Bis(ethylcyclopentadienyl)ruthenium adsorbed on a full inhibitor layer of acetylacetone (enol) (bound by Hacac + OH* → C5H7O2* + H2O; 3.1 per nm²), less one molecule per cell, on non-crystalline Ta2O5 with 4.7 surface OH groups per square nanometer (1.27 nm² cell, gas at 10 Pa) was studied in transition-state theory on HSE06-D3(BJ)//r²SCAN+rVV10 (remark: not checked against measurements; one patch of a glass that a learned potential made; the slab has a lower form; with estimated vibrations), where its log10 of the equilibrium fractional coverage by the intact molecule, ignoring reactions (250 °C) equals -3.6.
An O atom (bonded to 1 In and 2 Zn; 3.24 Å from the defect) at an O vacancy holding one H (charge +1; as H on metal; the missing O was bonded to 1 Ga and 2 Zn; nearest metals Ga at 1.8 Å, Zn at 1.9 Å, Zn at 2.3 Å, Zn at 2.6 Å and Ga at 3.3 Å) in amorphous In-Ga-Zn oxide (In:Ga:Zn = 1:3:6) was studied in r2SCAN meta-GGA (remark: not checked against measurements; a learned potential made the glass; without the cell's charged background, about 0.2 eV higher per unit of positive charge; with the core hole its sign may differ), where its initial-state O 1s binding-energy shift (relative to its element's mean in the defect-free film) equals 0.25 eV and its initial-state O 1s binding-energy shift (relative to the same atom without the defect) equals 0.04 eV.
face-centered cubic Al(111) with one adsorbed N atom in each surface cell (111 Å² surface cell) was studied in r2SCAN meta-GGA (remark: not checked against measurements), where its fraction of reflected electrons that keep their in-plane wavevector equals 0.55 and its fraction of electrons reflected into another band equals 0.06.
Within r²SCAN+rVV10, perovskite-structured SrZrO3 ((001) film at +1% biaxial strain, space group Pnma) (remark: not checked against measurements) is found to have a share of O in the valence band edge of 0.95, a share of Zr in the conduction band edge of 0.86, a share of Sr in the conduction band edge of 0.08 and a share of O in the conduction band edge of 0.06.
Within r2SCAN meta-GGA, an O atom (bonded to 1 In and 3 Zn; 2.91 Å from the defect) at interstitial H (charge -1; as H on metal; nearest metals Zn at 1.6 Å, Zn at 1.7 Å, Zn at 2.4 Å, Zn at 2.6 Å and Zn at 3.1 Å) in amorphous In-Zn-O with In:Zn = 1:5 (remark: not checked against measurements; a learned potential made the glass; usually not the lowest form at this charge; without the cell's charged background, about 0.2 eV higher per unit of positive charge; with the core hole its sign may differ) is found to have an initial-state O 1s binding-energy shift (relative to its element's mean in the defect-free film) of -0.18 eV and an initial-state O 1s binding-energy shift (relative to the same atom without the defect) of -0.06 eV.
Within DFT (PBEsol), monoclinic (P21/c) Hf0.5Zr0.5O2 with Y on 3.12% of the cation sites, Ga on 3.12% of the cation sites and compensating vacancies on 1.56% of the O sites (stress-free, one quasi-random Hf15Zr15YGaO63 cell) (remark: not checked against measurements) is found to have an energy relative to the polar Pca21 phase of -49.1 meV per formula unit.
Within r²SCAN-D4/SMD//B3LYP-D4, the reaction of the SiGe oxide model cluster Ge(OH)2F-OSiH3 with HF and H3O⁺ in water that breaks the Ge–O bond (3 further explicit waters, etchant at 1 mol/L, its parts already together, associative path) (remark: this method missed its lab check; the change with temperature is unreliable) is found to have a log10 of the Eyring rate per bond in s⁻¹ (80 °C, 1 mol/L of preassociated etchant) of 6.4.
Within HSE06 on r²SCAN geometries, a Ga atom (neighbours O at 1.83, 1.84 and 1.89 Å; nearest metal Ga at 3.02 Å; 1.77 Å from the defect) with the most spin in its sphere at an O vacancy (charge +1; the missing O was bonded to 3 Ga; nearest metals Ga at 1.8 Å, Ga at 2.5 Å, Ga at 2.7 Å, In at 3.0 Å and Ga at 3.3 Å) in amorphous In-Ga-O with In:Ga = 1:1 (remark: not checked against measurements; a learned potential made the glass; it may ionize in a larger cell; this method's Ga and In couplings were 30 to 70% too small in two measured radicals; the isotropic part lacks core polarization; this form is never the stable one in HSE06) is found to have an isotropic ⁶⁹Ga hyperfine coupling of 2289 MHz, a principal ⁶⁹Ga hyperfine value (smallest in size) of 2223 MHz, a principal ⁶⁹Ga hyperfine value (middle in size) of 2224 MHz and a principal ⁶⁹Ga hyperfine value (largest in size) of 2421 MHz.
Within HSE06 on r²SCAN+rVV10 geometries, rock salt AlN with Ca on 16.7% of the cation sites and Ti on 16.7% of the cation sites (stress-free, one quasi-random Al32Ca8Ti8N48 cell) (remark: this method missed its lab check) is found to have a calculated band gap (counting any defect levels) of 2.15 eV.
Within r²SCAN+rVV10, the reaction SiHCl3(g) → SiCl3* + H* (dissociative adsorption; SiCl3 goes to the Si atom and H to the Ge atom) at the two atoms of one dimer (bare Si and bare Ge) on 2×1-reconstructed Si(001), otherwise H-terminated (2.36 nm² cell) (remark: this method missed its lab check on barriers) is found to have an activation barrier (from the adsorbed state) of 0.62 eV, a transition-state energy (relative to the separated reactants) of 0.23 eV, a reverse barrier of 2.42 eV and an overall barrier (largest rise from any state to a later one) of 0.62 eV.
Within harmonic transition-state theory on optB88-vdW//rev-vdW-DF2, the dissociation of adsorbed CCHCHCCHC into adsorbed CCHCHC and CHC on the Si-terminated C54 TiSi2(111) surface (remark: the same calculation in rev-vdW-DF2 missed its lab check on barriers; the surface itself rearranges) is found to have a log10 of the forward rate constant in s⁻¹ (200 °C) of -4.7, a log10 of the forward rate constant in s⁻¹ (300 °C) of -1.4, a log10 of the forward rate constant in s⁻¹ (400 °C) of 0.8 and a log10 of the backward rate constant in s⁻¹ (300 °C, per site at unit coverages) of 3.9.
Within PBEsol ΔSCF on r²SCAN+rVV10 geometries, a C atom (bonded to O and 2 C) of intact adsorbed acetylacetone (enol) on hydroxylated monoclinic HfO2(-111), with 2.3 terminal OH and 2.3 bridging OH per nm² (coverage 0.76 per nm²) (remark: its lab check passed, but had no case like this; at best metastable, as a reacted form is lower; a bond of the surface opens) is found to have a core-level C 1s binding energy (from the vacuum level of the adsorbate-free surface, calibrated to one measured line) of 291.21 eV.
Within RPBE on r²SCAN geometries, Cu-site Si in CuAl2 in No. 140 (rich limits set by the pure elements or spontaneous vacancies, ignoring other compounds) (remark: not checked against measurements) is found to have a solution energy (Cu-rich, Si from bulk Si) of 0.72 eV and a solution energy (Al-rich, Si from bulk Si) of 0.27 eV.
An O atom (neighbours Ga at 1.84 Å (which has 4 O), Ga at 1.88 Å (4 O), In at 2.25 Å (4 O)) in reduced-density amorphous InGaZnO4 (ρ = 4.75 g cm⁻³) (defect-free, quenched sample 3, 1 eV broadening, energy scale calibrated to ZnO's measured peak) was studied in LAK with a full core hole on r²SCAN geometries (remark: not checked against measurements; a learned potential made the glass), where its peak cross-section of the O K-edge absorption (1st of 2 peaks) equals 1.24 Mb and its peak cross-section of the O K-edge absorption (2nd of 2 peaks) equals 0.87 Mb.
Within r2SCAN meta-GGA, chlorine at the asymmetric (10 -6 -4 1)/(8 -6 -2 -9) grain boundary with 70° misorientation in hexagonal close-packed ruthenium (lowest arrangement found, 3.97 solute atoms per nm²) (remark: the solute changed the boundary's structure) is found to have a shortest Cl-Ru distance of 2.28 Å, a mean Bader charge of the Cl solute atoms of -0.50 e and a mean Voronoi volume of the Cl solute atoms of 18.4 Å³.
Co on N's site in Nb4N3 in I4/mmm (the lowest of the inequivalent sites, rich limits set by the pure elements or spontaneous vacancies, ignoring other compounds) was studied in PBEsol on r²SCAN geometries (remark: not checked against measurements), where its solution energy (Nb-rich, Co from bulk Co) equals 2.46 eV and its solution energy (N-rich, Co from bulk Co) equals 5.18 eV.